An O atom (bonded to 2 In and 2 Zn; to 2 In and 1 Zn without the defect; 2.73 Å from the defect) at an O vacancy holding one H (charge -1; as H on metal; the missing O was bonded to 1 In, 1 Ga and 1 Zn; nearest metals Zn at 1.6 Å, In at 2.0 Å, Ga at 2.5 Å, Zn at 3.1 Å and Zn at 3.5 Å) in amorphous InGaZnO₄ quenched at 270 K/ps was studied in r²SCAN (remark: not checked against measurements; a learned potential made the glass; it may ionize in a larger cell; metals trap two of the electrons, and in HSE06 such forms are almost never as stable as charge +1; includes a lasting rearrangement of the glass; without the cell's charged background, about 0.2 eV higher per unit of positive charge; with the core hole its sign may differ), where its initial-state contribution to the O 1s binding energy shift from the average over O atoms in the defect-free film equals 0.11 eV and its defect-induced initial-state shift in the O 1s binding energy of the same atom equals 0.31 eV.

Within rev-vdW-DF2//r2SCAN+rVV10, SiH₃Cl adsorbed on the α-cristobalite SiO₂ (101) surface (4.9 single silanols nm⁻²) (molecular adsorption, coverage 0.61 nm⁻²) (remark: the same calculation in r2SCAN+rVV10 missed its lab check) is found to have an E_ads (negative for stable adsorption) of -0.34 eV.